Hf$_{4}$S$_{5}$ (Cm, #8), spin-restricted / r²SCAN+rVV10 / formation energy per atom -1.76 eV/atom
Sb$_{2}$B$_{3}$N$_{3}$Te$_{3}$ (P321, #150) / r2SCAN meta-GGA / compression modulus 45 GPa
PNO5 (P-1) / r²SCAN+rVV10 / average volume per atom 12.4 Å^3/atom
Fe$_{11}$O$_{16}$ (Pm, #6), transition: Curie / HSE06 fit to orders, Monte Carlo / Curie temperature T$_{C}$ from exchange parameters fitted to HSE06 energies of magnetic configurations 530 K
FeB (Cmcm, #63), double counting: fixed, bands: r2scan, kelvin: 600 / r²SCAN+DMFT at 600 K with a fixed double counting, paramagnetic / DMFT spectral gap in the paramagnetic state 0.0 eV / maximum persistent local moment μ$_{loc}$ (one Cartesian component, paramagnetic DMFT) 0.89 Bohr magnetons / highest DMFT-calculated instantaneous local moment along the quantization axis 1.88 Bohr magnetons; vs experimental value: FeB (Pnma): band gap = 0 eV (a metal, no gap)
MnFe$_{3}$PtB$_{4}$ (P4$_{2}$mc, #105) / r2SCAN meta-GGA / average volume per atom 9.1 Å^3/atom
Ag$_{2}$RuCO$_{2}$F$_{6}$ (P$\bar{1}$, #2) / r2SCAN meta-GGA (remark: the magnetic order is undecided) / maximum local magnetic moment 1.17 Bohr magnetons / saturation magnetisation μ_0M_s 0.12 T / ferromagnetic stabilization energy relative to the lowest competing magnetic order 1 meV per magnetic atom
Zr$_{2}$SiN$_{4}$ (Fddd, #70) / r2SCAN meta-GGA / net magnetization 0.00 Bohr magnetons per atom